formula & space group & system & theory & remark & result \\
\hline
CaTi$_{4}$S$_{8}$ & R-3m & +2% uniaxial strain along [11-20] & PBE & - & N(E) within ~0.4 eV of E$_{F}$ 0.481 states/eV per atom; E(ε) − E(0) 2.808 meV per atom; applied uniaxial stress (σ > 0 for tension) 2.183 GPa \\
Ba$_{10}$InAl$_{10}$Bi & Pmm2 & +2.4% biaxial strain in the (001) plane, other dimensions held & r2SCAN+SOC & - & N(E) within ~0.4 eV of E$_{F}$ 0.459 states/eV per atom \\
YBi$_{2}$ & Cmce & - & PW91 & - & N(E) within ~0.4 eV of E$_{F}$ 0.431 states/eV per atom \\
HfMoCN & Pm & - & PBEsol & - & N(E) within ~0.4 eV of E$_{F}$ 0.350 states/eV per atom \\
TaMo$_{3}$ & Pmma & - & PBE & - & N(E) within ~0.4 eV of E$_{F}$ 0.499 states/eV per atom; energy relative to the ordered Fm-3m structure 17.82 meV per atom \\
La$_{3}$Ta$_{2}$N$_{3}$O$_{4}$ & I-4m2 & - & r²SCAN & - & N(E) within ~0.4 eV of E$_{F}$ 0.256 states/eV per atom \\
WMoTe$_{4}$ & P2$_{1}$/m & +2.4% uniaxial strain along [100] & PBE+D3(BJ) & doubtful: the average over energy may be far from the value at the Fermi level itself, and can even change the other way & N(E) within ~0.4 eV of E$_{F}$ 0.364 states/eV per atom \\
VGe$_{2}$Sb & P3m1 & at 6 GPa & r2SCAN+D3(BJ) & - & N(E) within ~0.4 eV of E$_{F}$ 0.594 states/eV per atom \\
WHfO$_{4}$ & Pnc2 & - & PBEsol & - & N(E) within ~0.4 eV of E$_{F}$ 0.572 states/eV per atom \\
Ti5Sn3 & P63/mcm & - & LDA (VWN) & - & N(E) within ~0.4 eV of E$_{F}$ 0.924 states/eV per atom \\
Ag$_{3}$Cu$_{4}$Al$_{5}$ & Cmm2 & - & WC & doubtful & N(E) within ~0.4 eV of E$_{F}$ 0.283 states/eV per atom \\
ReMo3S8 & Pmm2 & - & LDA & - & N(E) within ~0.4 eV of E$_{F}$ 0.277 states/eV per atom \\
C14 Laves phase ThMn$_{2}$ & P6$_{3}$/mmc & +1.5% shear strain between [0001] and [1-100] & r²SCAN & - & N(E) within ~0.4 eV of E$_{F}$ 1.056 states/eV per atom; electron spin polarization in an energy window around E$_{F}$ -33.71 %; highest spin magnetic moment among all atomic sites 3.627 μB; E(ε) − E(0) 0.491 meV per atom; τ$_{shear}$ 0.509 GPa \\
Ti$_{5}$VO$_{10}$ & Amm2 & +3% biaxial strain in the (001) plane & r²SCAN & - & N(E) within ~0.4 eV of E$_{F}$ 0.462 states/eV per atom; electron spin polarization in an energy window around E$_{F}$ 54.04 %; highest spin magnetic moment among all atomic sites 1.722 μB \\
WCrAl$_{10}$ & P312 & - & r²SCAN & - & N(E) within ~0.4 eV of E$_{F}$ 0.222 states/eV per atom \\
TaNbRu$_{2}$ & P4mm & +3% biaxial strain in the (110) plane & r2SCAN+D3(BJ)-ATM & - & N(E) within ~0.4 eV of E$_{F}$ 0.746 states/eV per atom \\
W2Ti2SSe7 & Pm & - & PBE+D3(BJ) & - & N(E) within ~0.4 eV of E$_{F}$ 0.296 states/eV per atom \\
B1 ZnTe & - & - & r2SCAN+D3(BJ) & - & N(E) within ~0.4 eV of E$_{F}$ 0.358 states/eV per atom \\
Zr$_{5}$CuSn$_{3}$ & P6$_{3}$/mcm & - & r2SCAN+rVV10 & - & N(E) within ~0.4 eV of E$_{F}$ 0.739 states/eV per atom \\
SbB$_{2}$N$_{3}$ & R32 & on the lattice of AlB2N3 & r²SCAN & - & N(E) within ~0.4 eV of E$_{F}$ 0.056 states/eV per atom \\
Pt$_{2}$S$_{2}$SeTe & P3m1 & - & PBE+D3(BJ) & - & N(E) within ~0.4 eV of E$_{F}$ 0.562 states/eV per atom \\
MgCd$_{2}$CoO$_{4}$ & Cm & -4.5% uniaxial strain along [001] & r²SCAN & - & N(E) within ~0.4 eV of E$_{F}$ 0.259 states/eV per atom; highest spin magnetic moment among all atomic sites 2.380 μB; E(ε) − E(0) 6.079 meV per atom; applied uniaxial stress (σ > 0 for tension) -2.591 GPa \\
Al3As2Sb & P2/m & - & PBEsol & - & N(E) within ~0.4 eV of E$_{F}$ 0.393 states/eV per atom \\
CoNiSi$_{4}$ & C2/m & -2.4% uniaxial strain along [100] & PBEsol & - & N(E) within ~0.4 eV of E$_{F}$ 0.180 states/eV per atom; E(ε) − E(0) 6.071 meV per atom; applied uniaxial stress (σ > 0 for tension) -6.358 GPa \\